First-principles data

the reactant complex of the gas-phase insertion Ti(CH3)Cl3 + SiCl2 → Ti(SiCl3)(CH3)Cl2, singlet by r2SCAN-D4//ωB97X-D3(BJ) (remark: not checked against measurements) => enthalpy at 298 K relative to the separated reactants -24.4 kJ/mol
gallium monoarsenide, S-As pair (S(As)–As(Ga)), charge +1, atom: Ga with 1 S at 2.36 Å and 3 As at 2.42 to 2.46 Å, 2.4 Å from the defect by PBEsol ΔSCF on r2SCAN geometries (remark: such values missed their lab check, which had only other elements; one k-point can split like atoms by about 0.3 eV) => core-level Ga 2p binding-energy shift (relative to the perfect crystal) 0.41 eV
NH₃* dissociation to NH₂* + H* on F/Mo(321) with 10.8 F atoms/nm², 1.11 nm² cell by optB88-vdW//rev-vdW-DF2 (remark: the same calculation in rev-vdW-DF2 missed its lab check on clean surfaces' barriers) => activation barrier from the adsorbed reactant 1.11 eV, reverse activation barrier from the separately adsorbed products 1.21 eV, energy of the transition state less that on the clean surface, both relative to the gas 0.76 eV
adsorbate-free amorphous Al₂O₃, etch step *AlCl2 + HCl(g) → *AlCl2-Cl + H (on 1 O) (HCl splitting its H-Cl bond; once the site has reacted with 2 HCl), at a site with one Al that starts bonded to O at 1.84, O at 1.87, O at 1.90, Cl at 2.12 and Cl at 2.39 Å, 1.11 nm² cell by r2SCAN+rVV10 (remark: one patch of a glass that a learned potential made; charges from the smooth valence density) => Bader charge of the reacting Al atom at the transition state 2.48 e, Bader charge of the reacting O atom at the transition state -1.56 e, Bader charge of the reacting Cl atom at the transition state -0.53 e, Bader charge of the reacting H atom at the transition state 0.46 e
ordered Mg₀.₅Zn₀.₅Se (P4̄m2, No. 115), Zn-site Sr (Sr(Zn)), an ordered alloy by r2SCAN+rVV10 with HSE06 band edges (remark: a charge may not be stable) => highest stable charge 1 e, lowest stable charge 0.00 e
regular Si-N bond in the near-interface region of Si₃N₄ on the polar surfaces of Al₀.₂₅Ga₀.₇₅N, 1.1 Å into the amorphous Si3N4 from interface 2, the N face, (000-1), of Al0.25Ga0.75N against Si3N4, total charge 0, reaction: Si-N + H2O → Si-OH + H-N by r2SCAN + harmonic transition-state theory (remark: one path at one site in one model; the bonds that change differ from those named; an end point may not be fully relaxed; may include a change elsewhere in the stack; more than one step, with one saddle converged; only H's modes are counted, with one too many at the saddle; no tunnelling; not checked against measurements) => kinetic isotope effect on the forward rate, hydrogen over deuterium (at 125 °C) 1.3, kinetic isotope effect on the forward rate, hydrogen over deuterium (at 400 °C) 1.2
monoclinic zirconium(IV) oxide (P2₁/c, No. 14), Ta-Ca pair (Ta(Zr)–Ca(Zr)), charge -2, spin 1/2, about C1 symmetry, nucleus: Zr with 7 O at 2.06 to 2.27 Å, 3.43 Å from the atom with the most spin by r2SCAN on HSE06 geometries => net spin on the atom (in its Voronoi cell) 0.017 electrons
indium monophosphide (F4̄3m, No. 216), substitutional N on the P site at the P-core 30° Shockley partial, Burgers vector 1/6⟨112⟩, line along ⟨110⟩, glide plane (111), core structure: glide set, with its core atoms paired along the line, one defect per 16.7 Å of line by r²SCAN (remark: this method missed its lab check in Si) => binding energy to the dislocation (positive if they attract, Fermi level 0.49 eV above the valence band) 0.49 eV, binding energy to the dislocation (positive if they attract, Fermi level 0.99 eV above the valence band) 0.49 eV
interface-adjacent O vacancy for o-HfO₂(100) on a-SiO₂, 1.9 Å into the amorphous SiO2 from interface 1, total charge 0, reaction: Si-Si + H2 → Si-H + H-Si by HSE06 + transition-state theory with a kT/h prefactor (remark: one path at one site in one model; may include a change elsewhere in the stack; not checked against measurements) => log10 of the zero-point-corrected forward rate per second (at 125 °C) -17.8, log10 of the zero-point-corrected forward rate per second (at 400 °C) -5.0
β-ZrF₄(100) slab, reaction Zr(OH)2* + 2 F* → Zr vacancy + ZrF2(OH)2(g) at a top Zr atom (originally bonded to 6 F), 1.54 nm² cell by HSE06-D3(BJ)//r2SCAN+rVV10 (remark: not checked against measurements) => desorption energy of the etch product 3.61 eV
protonolysis reaction Pt(OH)F₅(g) + H₂O(g) → Pt(OH)₂F₄(g) + HF(g) by transition-state theory with Eckart tunneling on ωB97M-V//ωB97X-D3(BJ) (remark: this method missed its lab check on rates; strong spin-orbit coupling is left out) => log10 of the rate constant in cm³ molecule⁻¹ s⁻¹ (100 °C, high-pressure limit) -15.6, log10 of the rate constant in cm³ molecule⁻¹ s⁻¹ (200 °C, high-pressure limit) -14.9, log10 of the rate constant in cm³ molecule⁻¹ s⁻¹ (300 °C, high-pressure limit) -14.5, log10 of the rate constant in cm³ molecule⁻¹ s⁻¹ (400 °C, high-pressure limit) -14.1
a-GaZnO (Ga:Zn = 1:5), O atom (bonded to 1 Ga and 2 Zn; 3.67 Å from the defect) at interstitial H (charge -1; as H on metal; nearest metals Zn at 1.7 Å, Ga at 1.8 Å, Zn at 2.2 Å, Zn at 3.0 Å and Zn at 3.1 Å) by HSE06 on r2SCAN geometries (remark: such values missed their lab check; a learned potential made the glass; usually not the lowest form at this charge) => quadrupole coupling C_Q of ¹⁷O 3.18 MHz
rhenium (P6₃/mmc, No. 194), freestanding 1.19 nm (101̄0) film, 10 atomic layers, both faces Re-terminated and cut 0.80 Å above the next layer, 300 K, current along [1-210] by PBEsol on rescaled r2SCAN geometries (remark: not checked against measurements) => ballistic conductance per width (Fermi level shifted by -0.2 eV) 18.9 G₀/nm, ballistic conductance per width (Fermi level shifted by -0.1 eV) 19.1 G₀/nm, ballistic conductance per width (Fermi level shifted by +0.1 eV) 17.0 G₀/nm, ballistic conductance per width (Fermi level shifted by +0.2 eV) 17.4 G₀/nm
the gas-phase oxidative addition MoI4 + H2O → MoH(OH)I4 by ωB97X-D3(BJ) => reaction entropy at 298 K and 1 bar -145.3 J/(mol K), zero-point contribution to the reaction enthalpy 4.3 kJ/mol
ZrO₂ (polar orthorhombic Pca2₁) doped with Eu on 12.5% of the cation sublattice and charge-balanced by vacancies on 3.12% of O sites, stress-free, one quasi-random Zr28Eu4O62 cell by r²SCAN (remark: not checked against measurements; a more distorted form of the stress-free polar phase is lower) => mean optical permittivity 4.86
clean NiSi(010) surface (indexed in Pnma with b as the shortest axis), Cl atom (in Cl4W; bonded to W) of reacted WCl5 (split into Cl4W (on Ni and Si) and Cl (on Si)), coverage 0.89 per nm² by r2SCAN on r2SCAN+rVV10 geometries (remark: the thin slab distorts; the surface is metastable, as it has a lower form; other products may be lower) => Bader charge of Cl (ground state) -0.51 e